Pd_ad on free-standing ML 2H-MoTe2 by rev-vdW-DF2 -> stable charge state at midgap Fermi level 0.00 e
S vacancy in free-standing monolayer 2H-MoS2 under 2% biaxial tensile strain by dielectric-dependent range-separated hybrid r2SCAN (remark: a charge is only barely stable) -> stable charge state at midgap Fermi level 0.00 e, stable charge state, max. 1 e, minimum stable defect charge q_min -1 e
Sb_B–V_N complex in free-standing monolayer h-BN by rev-vdW-DF2 -> stable charge state at midgap Fermi level 0.00 e
I on Se's site in free-standing monolayer 2H-WSe2 by r2SCAN+rVV10 -> stable charge state at midgap Fermi level 1 e
extra S atom at an in-layer interstitial site of free-standing ML 2H-WS2 at 2% tensile biaxial strain by dielectric-dependent range-separated hybrid r2SCAN -> stable charge state at midgap Fermi level 0.00 e, stable charge state, max. 1 e, minimum stable defect charge q_min 0.00 e
Zn substituting for Mo in free-standing monolayer 2H-MoSe2 by HSE06 -> stable charge state at midgap Fermi level -1 e, stable charge state, max. 1 e, minimum stable defect charge q_min -1 e
single H adatom on a freestanding 1T-ZrSe2 monolayer by dielectric-dependent range-separated hybrid r2SCAN -> stable charge state at midgap Fermi level 1 e, stable charge state, max. 1 e, minimum stable defect charge q_min -1 e
Sb on Ga's site in free-standing monolayer GaSe by rev-vdW-DF2 -> stable charge state at midgap Fermi level 0.00 e